[optB88-vdW] InAl₂AsPSb (space group C2, #5) (remark: doubtful: it includes the strain energy of another functional's geometry): energy of mixing from InAl2P2Sb and InAl2As2Sb in the Imm2 structure = 0.456 meV/atom